Calculated properties

Ge2SiN4 (P2_1/m, no. 11), +1.5% biaxial strain in the (001) plane by PBE => hole conductivity effective mass (directional harmonic mean) 1.289 m₀, mean in-plane stress σ∥ (positive = tensile) 5.342 GPa
CuAu-ordered GaAlAs2 (P-4m2), +3% uniaxial strain along [100], other dimensions held by PBE+D3(BJ) => hole conductivity effective mass (directional harmonic mean) 0.158 m₀
Mo2S3Se, two-dimensional (2D) nanosheet, +0.5% biaxial strain in its plane by GLLB-SC => hole conductivity effective mass (directional harmonic mean) 0.571 m₀
W3MoS2Se6, two-dimensional (2D) nanosheet, +1% biaxial strain in its plane by GFN1-xTB (tight binding) => hole conductivity effective mass (directional harmonic mean) 0.839 m₀, elastic strain energy 2.271 meV per atom, average in-plane stress (tensile positive) 1.142 N/m
Zn2Cd2MgTe5 (Imm2, no. 44), -1% biaxial strain in the (001) plane by PBEsol => hole conductivity effective mass (directional harmonic mean) 0.207 m₀, elastic strain energy 1.015 meV per atom, mean in-plane stress σ∥ (positive = tensile) -0.492 GPa
Mo4Se5Te3 (Pm, no. 6) by PBE+D3(BJ) => hole conductivity effective mass (directional harmonic mean) 1.317 m₀, Hill-averaged shear modulus GH 39.07 GPa, Young's modulus (Voigt–Reuss–Hill average) 93.43 GPa, ν (Hill average) 0.196
beta-Si3N4 (P6_3/m, no. 176), at 5 GPa by PBEsol => hole conductivity effective mass (directional harmonic mean) 0.992 m₀
SrPbSn2O6 (Pmn21) by PBE => hole conductivity effective mass (directional harmonic mean) 1.620 m₀
SrLi4Se2I2 (P4/mmm, no. 123), +2% uniaxial strain along [110], other dimensions held by RPBE => hole conductivity effective mass (directional harmonic mean) 0.804 m₀, elastic strain energy 1.522 meV per atom, σ_uniaxial (tensile > 0) 0.779 GPa
gahnite (Al2ZnO4), +2.4% biaxial strain in the (001) plane by rSCAN (remark: doubtful) => hole conductivity effective mass (directional harmonic mean) 1.203 m₀
Pt2Sn2S7Se (Cm, no. 8) by PBE => hole conductivity effective mass (directional harmonic mean) 0.760 m₀
HfPbO3 (Pm-3m, no. 221), on the lattice of PbTiO3 by PBE => hole conductivity effective mass (directional harmonic mean) 0.407 m₀
CdPbS2 (P3m1, no. 156), on the lattice of PbCdSe2 by PBEsol (remark: doubtful) => hole conductivity effective mass (directional harmonic mean) 0.856 m₀
SnSi11 (Cm, no. 8), -2.25% uniaxial strain along [001], other dimensions held by PBE => hole conductivity effective mass (directional harmonic mean) 0.214 m₀, elastic strain energy 5.796 meV per atom, σ_uniaxial (tensile > 0) -3.910 GPa
CdCs2SeSO6 (R3m, no. 160) by LAK (remark: doubtful) => hole conductivity effective mass (directional harmonic mean) 7.611 m₀
NaAgS (Cmcm, no. 63) by AM05 => hole conductivity effective mass (directional harmonic mean) 0.502 m₀, maximum phonon frequency at Γ (simulation cell) 326.7 cm⁻¹
NbTaK2O6 (R3m, no. 160), -2.25% biaxial strain in the (0001) plane by rev-vdW-DF2 (remark: doubtful) => hole conductivity effective mass (directional harmonic mean) 1.512 m₀
NbKCl6 (F-43m, no. 216) by MS2 (remark: doubtful) => hole conductivity effective mass (directional harmonic mean) 1.662 m₀
InScO3 (R3c, no. 161), +1.5% biaxial strain in the (10-10) plane by PBEsol => hole conductivity effective mass (directional harmonic mean) 1.697 m₀, elastic strain energy 4.007 meV per atom, mean in-plane stress σ∥ (positive = tensile) 3.739 GPa
MgGeO2 (P4mm) by LDA => hole conductivity effective mass (directional harmonic mean) 1.597 m₀
SnHf3O8 (Immm), on the lattice of SnGe3O8 by LAK => hole conductivity effective mass (directional harmonic mean) 1.624 m₀
Ge2OF2 (C2/m, no. 12) by LDA => hole conductivity effective mass (directional harmonic mean) 0.863 m₀
AlGa2InSb4 (Cm, no. 8) by mBJ => hole conductivity effective mass (directional harmonic mean) 0.126 m₀
GeZrO4 (P21/m), -1% uniaxial strain along [010] by PBE (remark: doubtful) => hole conductivity effective mass (directional harmonic mean) 2.538 m₀
Cs3BrI2 (P4/mmm, no. 123), +0.5% biaxial strain in the (001) plane by LAK => hole conductivity effective mass (directional harmonic mean) 1.125 m₀
Ti2CaBaO6 (P4/mmm, no. 123), -1% uniaxial strain along [001] by PBE (remark: doubtful) => hole conductivity effective mass (directional harmonic mean) 1.214 m₀
GaInSc2O6 (R3, no. 146) by r2SCAN+D3(BJ) (remark: doubtful) => hole conductivity effective mass (directional harmonic mean) 2.242 m₀
ScLuSi2O7 (C2, no. 5), +1.2% biaxial strain in the (100) plane by PBEsol (remark: doubtful) => hole conductivity effective mass (directional harmonic mean) 2.870 m₀
TiSiO4 (P6_3mc, no. 186) by PBE (remark: doubtful) => hole conductivity effective mass (directional harmonic mean) 1.826 m₀
Ca2PI (R-3m, no. 166) by WC => hole conductivity effective mass (directional harmonic mean) 0.664 m₀
ScGaCaN2 (R3m, no. 160) by PBEsol (remark: doubtful) => hole conductivity effective mass (directional harmonic mean) 1.269 m₀
SnFeLiO4 (I-4m2, no. 119) by PBE (remark: doubtful) => hole conductivity effective mass (directional harmonic mean) 1.684 m₀